tetragonal Ru2NiAl3 [P4/mmm] was studied in r2SCAN meta-GGA, where its density equals 7.378 g/cm³, its mean distance to the nearest neighbour equals 2.542 Å, its lattice constant a equals 2.975 Å, its lattice constant c equals 8.689 Å and its mean distance from the Ru site to its 14 nearest neighbours equals 2.732 Å.